First-principles data

Mg2Hg5S7 (space group No. 160) was studied in r2SCAN meta-GGA, where its hole effective mass m_h* harmonically averaged over directions equals 0.220 m_e.
Within HISS, Zn2TiGeO6 (space group R3) is found to have a hole effective mass m_h* harmonically averaged over directions of 2.981 m_e, a G_Hill of 114.5 GPa, a polycrystalline Young's modulus (Hill) of 295.9 GPa, a maximum zone-centre phonon frequency ω_max of the modelled cell of 820.5 cm-1, a ΔE_mix vs. R3c ZnTiO3 and R3c ZnGeO3 of -4.718 meV per atom and a Poisson's ratio (Hill) of 0.292.
KLaSn2O6 (space group No. 12) was studied in HSE06 hybrid DFT (remark: doubtful), where its hole effective mass m_h* harmonically averaged over directions equals 4.447 m_e.
Within r2SCAN+D3(BJ), Zn8Sn3GeO16 (space group No. 8) (remark: doubtful) is found to have a hole effective mass m_h* harmonically averaged over directions of 1.201 m_e.
Cd2Zn2S3Se (space group P3m1) was studied in r2SCAN meta-GGA, where its hole effective mass m_h* harmonically averaged over directions equals 0.426 m_e.
Within DFT (PBEsol), BeZnSi2Sb3P (space group P1) is found to have a hole effective mass m_h* harmonically averaged over directions of 0.190 m_e, a G_Hill of 40.92 GPa, a polycrystalline Young's modulus (Hill) of 101.8 GPa, a maximum zone-centre phonon frequency ω_max of the modelled cell of 537.7 cm-1, a ΔE_mix vs. I-4 BeZnSi2P4 and I-4 BeZnSi2Sb4 of 28.12 meV per atom and a Poisson's ratio (Hill) of 0.245.
Sr2Y2LiAgSe6 (space group No. 38) was studied in r2SCAN meta-GGA, where its hole effective mass m_h* harmonically averaged over directions equals 0.555 m_e.
Cd2BiSbO6 (space group No. 148) was studied in DFT (PBEsol), where its hole effective mass m_h* harmonically averaged over directions equals 1.077 m_e, its G_Hill equals 52.65 GPa, its polycrystalline Young's modulus (Hill) equals 137.8 GPa, its C11 equals 239.5 GPa and its C12 equals 116.6 GPa.
Within r2SCAN+D3(BJ)-ATM, RbCa2O6At (space group No. 148) (remark: doubtful) is found to have a hole effective mass m_h* harmonically averaged over directions of 4.469 m_e.
CsBeAs (space group No. 194) was studied in DFT (PBEsol), where its hole effective mass m_h* harmonically averaged over directions equals 0.328 m_e, its G_Hill equals 29.34 GPa, its polycrystalline Young's modulus (Hill) equals 70.52 GPa, its energy difference ΔE with respect to the C2/m phase equals 98.42 meV per atom and its Poisson's ratio (Hill) equals 0.202.
Within GLLB-SC, CdZn3SSe3 (space group No. 8) is found to have a hole effective mass m_h* harmonically averaged over directions of 0.332 m_e.
Ag2CoBr4 (space group No. 121) was studied in r2SCAN meta-GGA, where its hole effective mass m_h* harmonically averaged over directions equals 1.613 m_e, its maximum zone-centre phonon frequency ω_max of the modelled cell equals 236.8 cm-1 and its highest spin magnetic moment among all atomic sites equals 2.536 μB.
Within TASK, AgHg2GaSe4 (space group I-42m) is found to have a hole effective mass m_h* harmonically averaged over directions of 0.185 m_e.
CsAlH2 (space group No. 63) was studied in r2SCAN meta-GGA, where its hole effective mass m_h* harmonically averaged over directions equals 0.303 m_e.
Within DFT (PBEsol), LiCa2BiO (space group No. 123) (remark: doubtful: the gap is so narrow that the bands may be inverted) is found to have a hole effective mass m_h* harmonically averaged over directions of 0.072 m_e.
Within r2SCAN meta-GGA, BeZnS2 (space group No. 122) is found to have a hole effective mass m_h* harmonically averaged over directions of 0.607 m_e.
CaCdSe2 (space group R-3m) was studied in GLLB-SC (remark: doubtful), where its hole effective mass m_h* harmonically averaged over directions equals 0.527 m_e.
lithium zinc phosphide (space group No. 186) was studied in optPBE-vdW, where its hole effective mass m_h* harmonically averaged over directions equals 0.230 m_e.
Within r2SCAN meta-GGA, CsCuClBr (space group No. 63) (remark: doubtful) is found to have a hole effective mass m_h* harmonically averaged over directions of 3.250 m_e.
Within DFT (PBEsol), RbICl2 (space group R-3m) is found to have a hole effective mass m_h* harmonically averaged over directions of 1.253 m_e, a G_Hill of 4.88 GPa, a polycrystalline Young's modulus (Hill) of 12.84 GPa, a C11 of 18.95 GPa and a C12 of 10.54 GPa.
TiSi3C4 (space group No. 38) was studied in mBEEF (remark: doubtful), where its hole effective mass m_h* harmonically averaged over directions equals 1.400 m_e.
Within DFT (PBEsol), Cu2ZnAl2Se5 (space group No. 8) is found to have a hole effective mass m_h* harmonically averaged over directions of 0.582 m_e, a G_Hill of 28.81 GPa, a polycrystalline Young's modulus (Hill) of 76.16 GPa, a Poisson's ratio (Hill) of 0.322 and a polycrystalline longitudinal sound velocity of 4.706 km s⁻¹.
Within DFT (PBEsol), Cs2TeS2 (space group Cmc21) is found to have a hole effective mass m_h* harmonically averaged over directions of 1.325 m_e, a G_Hill of 9.71 GPa, a polycrystalline Young's modulus (Hill) of 24.18 GPa, a Poisson's ratio (Hill) of 0.245 and a polycrystalline longitudinal sound velocity of 2.542 km s⁻¹.
Ba3Al2MoO9 (space group No. 164) was studied in r2SCAN+D3(BJ)-ATM (remark: doubtful), where its hole effective mass m_h* harmonically averaged over directions equals 1.335 m_e.
BaSr5S2Se4 (space group No. 8) was studied in DFT (PBEsol), where its hole effective mass m_h* harmonically averaged over directions equals 0.478 m_e, its G_Hill equals 29.20 GPa, its polycrystalline Young's modulus (Hill) equals 72.45 GPa, its maximum zone-centre phonon frequency ω_max of the modelled cell equals 230.8 cm-1, its ΔE_mix vs. P-3m1 Ba3SSe2 and P-3m1 Sr3SSe2 equals 7.609 meV per atom and its Poisson's ratio (Hill) equals 0.241.
Li2GaBTe4 (space group I-4) was studied in SCAN+rVV10, where its hole effective mass m_h* harmonically averaged over directions equals 0.342 m_e.
Within LAK, CsLiTeBrCl5 (space group No. 1) (remark: doubtful) is found to have a hole effective mass m_h* harmonically averaged over directions of 8.758 m_e.
Sr3Be3Sb2AsH3 (space group R3) was studied in DFT (PBEsol), where its hole effective mass m_h* harmonically averaged over directions equals 0.786 m_e, its G_Hill equals 45.18 GPa, its polycrystalline Young's modulus (Hill) equals 106.9 GPa, its maximum zone-centre phonon frequency ω_max of the modelled cell equals 1445 cm-1, its ΔE_mix vs. P3m1 SrBeAsH and P3m1 SrBeSbH equals 6.386 meV per atom and its Poisson's ratio (Hill) equals 0.183.
MgLaCuP2 (space group No. 156) was studied in r2SCAN+SOC, where its hole effective mass m_h* harmonically averaged over directions equals 0.418 m_e.
Within DFT (PBEsol), potassium hexafluoroiodate (space group No. 148) is found to have a hole effective mass m_h* harmonically averaged over directions of 4.107 m_e, a G_Hill of 5.71 GPa, a polycrystalline Young's modulus (Hill) of 14.82 GPa, a C11 of 22.42 GPa and a C12 of 11.20 GPa.
PbCd2Se3 (space group No. 44) was studied in rev-vdW-DF2 (remark: doubtful), where its hole effective mass m_h* harmonically averaged over directions equals 0.550 m_e.
Within DFT (PBEsol), LiBa2AgAs2 (space group No. 187) is found to have a hole effective mass m_h* harmonically averaged over directions of 0.091 m_e, a G_Hill of 31.24 GPa, a polycrystalline Young's modulus (Hill) of 76.45 GPa, a C11 of 100.5 GPa and a C12 of 27.39 GPa.